DFT results

Mo(NO)(ads) → Mo(ads) + NO(ads) on Mo(110)
functional: harmonic transition-state theory on r²SCAN+rVV10//rev-vdW-DF2
remark: the same calculation in rev-vdW-DF2 missed its lab check on barriers; a ligand is bound by another atom than usual
log10 of the forward rate constant in s⁻¹ (200 °C): 7.1
log10 of the forward rate constant in s⁻¹ (300 °C): 8.2
log10 of the forward rate constant in s⁻¹ (400 °C): 8.9